Computed values

LiCaPO4 (lithium calcium orthophosphate) (No. 159) was studied in PBEsol, where its largest longitudinal piezoelectric stress coefficient equals 0.87 C/m², its largest longitudinal piezoelectric strain coefficient equals 13.4 pC/N, its largest longitudinal piezoelectric voltage coefficient equals 122.0 mV m/N, its largest piezoelectric shear coefficient equals 24.3 pC/N, its hydrostatic piezoelectric coefficient equals 9.0 pC/N and its largest coupling of a longitudinal thickness vibration equals 7.0 %.